DFT results

AgClO4·H2O [Pbca] / r2SCAN+rVV10 shifted to the HSE06 gap / long-wavelength index of refraction: 1.67 / electronic dielectric constant: 2.78 / real part of the complex refractive index at 589 nm: 1.68 / long-wavelength Δn: 0.025 / 589 nm birefringence: 0.025 / Abbe coefficient: 66
Zr2Ni3Si [No. 166] / DFT-r2SCAN / zirconium electric field gradient (V_zz): 1.08 ×10²¹ V/m² / (V_xx − V_yy)/V_zz at the Zr site: 0.00 / Zr quadrupolar coupling magnitude: 4.60 MHz / highest ν_NQR(Zr): 1.38 MHz / nickel electric field gradient (V_zz): -1.36 ×10²¹ V/m² / (V_xx − V_yy)/V_zz at the Ni site: 0.58
La6Si2C [P21/c] / DFT-r2SCAN / slope of ln(magnetic moment) vs. ln(volume): 1.21 / bulk modulus −V(∂P/∂V): 35.2 GPa
Ta6V7 [No. 166] / DFT-r2SCAN / unscreened Drude ħω_p: 2.65 eV / minimum Drude plasma frequency over polarization directions: 2.13 eV / energy of the lowest-lying plasmon: 21.57 eV / solar-weighted absorptance of an optically thick sample: 37 % / VLT (10 nm film): 13 % / spectral width of the indefinite-permittivity range: 0.00 eV
Ca2NiRhSn2 [Pmc21] / DFT-r2SCAN / spectral position of the reflectivity minimum: 560 nm / reflectivity at the dip: 41 %
Ga2TeSe2 [No. 9] / r2SCAN+rVV10 / elastic stiffness constant C44: 21.2 GPa / elastic stiffness constant C55: 16.5 GPa / elastic stiffness constant C66: 25.4 GPa / elastic stiffness constant C15: -2.4 GPa / elastic stiffness constant C25: 0.6 GPa / elastic stiffness constant C35: -3.5 GPa
La2Ag3In5 [No. 36] / DFT-r2SCAN / Ag–In nearest-neighbor distance: 2.80 Å / La–Ag nearest-neighbor distance: 3.25 Å
NbPt3Al2 [No. 123] / DFT-r2SCAN / reflectance at a wavelength of 450 nm: 48 % / reflectance at a wavelength of 550 nm: 51 % / reflectance at a wavelength of 633 nm: 52 % / reflectance at a wavelength of 650 nm: 53 %
Gd(C2O4)Cl·3H2O [P21/c] / r2SCAN+rVV10 / magnetization M: 0.41 μB per atom
NdRu4P12 skutterudite / DFT-r2SCAN / ε_1 at 633 nm: 21 / ε″(633 nm): 11
BaZn2Ga3 [No. 191] / DFT-r2SCAN / spectral width of the indefinite-permittivity range: 0.00 eV / average interband dielectric loss factor ε″ over the 800–2500 nm band: 41
ScPd2AgAl2 [No. 164] / DFT-r2SCAN / lightness in the CIE L*a*b* color space: 77 / a* value: 5 / CIE 1976 b* coordinate: 11 / C* value in CIELAB color space: 12
Li3FeIn2O6 [No. 12] / DFT-HSE06 / largest sphere-integrated Fe moment magnitude: 4.07 μB / largest sphere-integrated O moment magnitude: 0.10 μB
Sc3Rh2Si3 [No. 63] / DFT-r2SCAN / average Bader charge of Sc: 1.58 e / average Bader charge of Rh: -1.44 e / average Bader charge of Si: -0.62 e
FrSnSe3 [No. 2], 119Sn Mössbauer spectroscopy / r2SCAN+rVV10 / Sn isomer shift δ (vs. CaSnO3 or SnO2): 1.47 mm/s / nuclear quadrupole splitting of Sn: 0.53 mm/s / tin electric field gradient (V_zz): -6.14 ×10²¹ V/m² / (V_xx − V_yy)/V_zz at the Sn site: 0.48
YCuTeS [No. 166] / DFT-r2SCAN / electron density-of-states effective mass: 2.4 mₑ / effective DOS N_c (T = 300 K): 9.2e+19 per cm³ / energy separation between the two lowest conduction bands: 0.41 eV / effective hole mass: 0.74 mₑ / density of states effective mass of holes: 2.4 mₑ / hole effective density of states (Nv) at room temperature: 9.1e+19 per cm³